DFT results

According to r2SCAN meta-GGA, Os on a lattice site in tantalum (Ta) in No. 229 (remark: not checked against measurements) has a solution energy of Os relative to bulk Os of -1.46 eV.
At the r2SCAN meta-GGA level, Cd replacing Sc in scandium trialuminide (Al3Sc) in No. 221 (chemical-potential range limited by precipitation of the pure elements or by vacancies forming spontaneously, without other compounds as competing phases) (remark: not checked against measurements) shows a defect formation energy of dissolved Cd, Al-rich chemical potentials, bulk Cd reference of 1.55 eV and a defect formation energy of dissolved Cd, Sc-rich chemical potentials, bulk Cd reference of 3.51 eV.
At the optB86b-vdW on r2SCAN geometries level, Fe replacing Zr in zirconium diboride (ZrB2) in No. 191 (remark: not checked against measurements; may not be converged with the cell's size) shows a heat of solution of iron (references: bulk Fe and bulk Zr) of 4.08 eV.
According to r2SCAN meta-GGA, Ag replacing N in Nb4N3 (niobium nitride) in No. 139 (lowest-energy inequivalent site) (remark: not checked against measurements) has a defect formation energy of dissolved Ag, chemical potentials set by bulk Ag and N2 of 8.65 eV.
At the RPBE on r2SCAN geometries level, interstitial Rh in TiAlN2 in I41/amd (an ordered alloy) (remark: not checked against measurements) shows a solution energy of Rh relative to bulk Rh of 7.64 eV.
According to optB86b-vdW on r2SCAN geometries, Au on Al's site in OsAl in Pm-3m (remark: not checked against measurements) has a heat of solution of gold (references: bulk Au and bulk Al) of 2.83 eV.
At the PBEsol on r2SCAN geometries level, an additional Ni atom in F-doped silica glass (SiOF) with 7% F (q = +1, EF = Eg/2 above the VBM, average of the lowest-energy sites of all cells) (remark: not checked against measurements; the glass is a bond-switching model) shows a solution energy referenced to bulk Ni of 3.13 eV and a solution energy with a gas-phase Ni atom as reference of -2.33 eV.
According to optB86b-vdW on r2SCAN geometries, Hf replacing Ir in IrAl intermetallic in No. 221 (remark: not checked against measurements; may not be converged with the cell's size) has a heat of solution of hafnium (references: bulk Hf and bulk Ir) of 2.67 eV.
At the r2SCAN meta-GGA level, one Ar atom captured by the Ru monovacancy in Ru2Al3 intermetallic in No. 139 (9 Al and 5 Ru around Ar, counting the energy to form the vacancy, Ar dissolved from its own gas, removed Ru placed in a pure Ru reservoir) (remark: not checked against measurements) shows an E_sol (no ZPE) of 8.81 eV and a solution energy E_sol including zero-point energy of 8.84 eV.
According to r2SCAN meta-GGA, Sn replacing Hf in hafnium nitride (HfN) in No. 225 (chemical-potential range limited by precipitation of the pure elements or by vacancies forming spontaneously, without other compounds as competing phases) (remark: not checked against measurements) has a defect formation energy of dissolved Sn, Hf-rich chemical potentials, bulk Sn reference of 6.19 eV and a defect formation energy of dissolved Sn, N-rich chemical potentials, bulk Sn reference of 5.30 eV.
At the r2SCAN meta-GGA level, Ni on Mo's site in Mo3Al in Pm-3n (remark: not checked against measurements) shows a heat of solution of nickel (references: bulk Ni and bulk Mo) of 1.25 eV.
According to PBEsol on r2SCAN geometries, an extra Fe atom in fluorosilicate glass (SiOF) with 7% F (charge +1, Fermi level at mid-gap, mean over cells' lowest sites) (remark: not checked against measurements; the glass is a bond-switching model) has a solution energy referenced to bulk Fe of 3.81 eV and a solution energy with a gas-phase Fe atom as reference of -1.85 eV.
According to r2SCAN meta-GGA, an extra P atom in amorphous Ru72B28 (relaxed from the largest voids, mean over sites) (remark: not checked against measurements; a learned potential made the glass) has a solution energy referenced to bulk P of -0.88 eV.
At the PBEsol on rescaled RPBE geometries level, Br bound to a monovacancy in nickel (Ni) in No. 225 (ferromagnetic, Br coordinated by 12 Ni, including the vacancy formation energy, referenced to HBr with H2 released) (remark: not checked against measurements) shows an E_sol (no ZPE) of 2.67 eV and a solution energy including RPBE zero-point energy of 2.66 eV.
At the RPBE on r2SCAN geometries level, Ir replacing N in Ti2AlN (titanium aluminum nitride) in No. 194 (remark: not checked against measurements) shows a defect formation energy of dissolved Ir, chemical potentials set by bulk Ir and N2 of 6.65 eV.
At the DD-PBE0 on r2SCAN geometries level, an extra Ir atom in amorphous hydrogenated SiC (SiC:H) containing 42% H (q = +1, EF = Eg/2 above the VBM, average of the lowest-energy sites of all cells) (remark: not checked against measurements; the glass is a bond-switching model) shows a solution energy with a gas-phase Ir atom as reference of -4.86 eV.
At the r2SCAN meta-GGA level, Pd on Ti's site in RuTi in Pm-3m (rich limits set by the pure elements or spontaneous vacancies, ignoring other compounds) (remark: not checked against measurements; may not be converged with the cell's size) shows a defect formation energy of dissolved Pd, Ru-rich chemical potentials, bulk Pd reference of 0.75 eV and a defect formation energy of dissolved Pd, Ti-rich chemical potentials, bulk Pd reference of 2.44 eV.
At the RPBE on r2SCAN geometries level, a Sn interstitial in titanium carbide (TiC) in No. 225 (remark: not checked against measurements; it pushes an atom of C off its site) shows a solution energy of Sn relative to bulk Sn of 9.03 eV.
At the r2SCAN meta-GGA level, Sn on Ir's site in IrSi in Pnma (rich limits set by the pure elements or spontaneous vacancies, ignoring other compounds) (remark: not checked against measurements) shows a defect formation energy of dissolved Sn, Ir-rich chemical potentials, bulk Sn reference of 2.21 eV and a defect formation energy of dissolved Sn, Si-rich chemical potentials, bulk Sn reference of 0.75 eV.
According to r2SCAN meta-GGA, one Br atom captured by the Mo monovacancy in trimolybdenum silicide (Mo3Si) in No. 223 (Br with 6 Mo and 3 Si neighbors, including Mo vacancy formation, chemical potentials from gaseous Br2 for Br and the pure element for Mo) (remark: not checked against measurements) has an E_sol (no ZPE) of 5.05 eV and a solution energy E_sol including zero-point energy of 5.07 eV.
At the r2SCAN meta-GGA level, Sb replacing Ta in Ta4N5 (tantalum nitride) in No. 87 (remark: not checked against measurements) shows a heat of solution of antimony (references: bulk Sb and bulk Ta) of 6.74 eV.
At the optB86b-vdW on r2SCAN geometries level, a Na interstitial in Ta2AlC (tantalum aluminum carbide) in No. 194 (remark: not checked against measurements; it pushes an atom of Al off its site) shows a solution energy of Na relative to bulk Na of 4.63 eV.
At the RPBE on r2SCAN geometries level, a Si interstitial in divanadium nitride (V2N) in No. 162 (remark: not checked against measurements) shows a solution energy of Si relative to bulk Si of 3.93 eV.
At the optB86b-vdW on r2SCAN geometries level, Ir replacing C in tantalum hemicarbide (Ta2C) in No. 164 (chemical-potential range limited by precipitation of the pure elements or by vacancies forming spontaneously, without other compounds as competing phases) (remark: not checked against measurements) shows a defect formation energy of dissolved Ir, Ta-rich chemical potentials, bulk Ir reference of 4.47 eV and a defect formation energy of dissolved Ir, C-rich chemical potentials, bulk Ir reference of 6.45 eV.